First-principles data

Formula	Symmetry	Case	Theory	Remark	Result
Zr4PdAg	P4/mmm	-	EAM (force field)	-	VRH shear modulus G 25.68 GPa; isotropic Young's modulus in the Voigt–Reuss–Hill (VRH) scheme 71.93 GPa; elastic stiffness coefficient c11 129.9 GPa; elastic stiffness coefficient c12 109.4 GPa; elastic stiffness coefficient c13 121.1 GPa; elastic stiffness coefficient c33 133.5 GPa
BaAgI₃	C2/m	-	MACE-MPA-0 (machine-learned potential)	-	formation enthalpy -1.3 eV/atom
ordered Rb₀.₅K₀.₅Cl	Fm-3m	(1 1 0) surface, 8.1 Å thick film	DFT (r2SCAN)	-	IP 5.8 eV
FeRh2S4	I41/amd	Br substituting for S, 1 in 16	DFT-PBEsol	doubtful	unit cell dimension a 6.771 angstrom; c lattice constant 9.554 angstrom; mean dopant–nearest-neighbour distance 2.233 angstrom; relative change in mean atomic volume 1.983 %